First-principles data

Formula; Space group; Functional; Result; expt.
NaSrPS4; P21/m; r2SCAN+rVV10; total magnetic moment per atom 0.00 μB per atom; -
Pb3O4; Pbam; HSE; calculated band gap Eg 1.87 eV; Pb3O4 (red lead, P42/mbc): band gap 2.25 eV
Ba5Bi2O2; P4/mmm; r2SCAN+rVV10; total magnetic moment per atom 0.00 μB per atom; -
BaTe2O6; Cmcm; r²SCAN; "mass density 6.12 g/cm^3; ΔE vs. competing phases -21 meV atom⁻¹; E_coh 4.30 eV/atom"; -